With PBEsol, we obtain for interstitial W (W_i) diffusion in theta-aluminum(III) oxide (space group C2/m) (path: the lowest for long-range travel along one line, charge +2) (remark: a rival form or path lies close; the supercell may bias an open shell's anisotropy; not checked against measurements) a slope of the migration barrier with tensile biaxial strain in the (001) plane of -20 meV/% and a slope of the migration barrier with tensile strain under uniaxial stress along [100] of -67 meV/%.
With r2SCAN, we obtain for V migration by the interstitial mechanism in α-quartz SiO2 (space group P3221) (path: the lowest for long-range travel along one line, charge +2) (remark: the supercell may bias an open shell's anisotropy; not checked against measurements) a slope of the migration barrier with tensile biaxial strain in the (001) plane of 16 meV/%, a slope of the migration barrier with tensile strain under uniaxial stress along [100] (minimum over orientations) of -30 meV/% and a slope of the migration barrier with tensile strain under uniaxial stress along [100] (maximum over orientations) of 34 meV/%.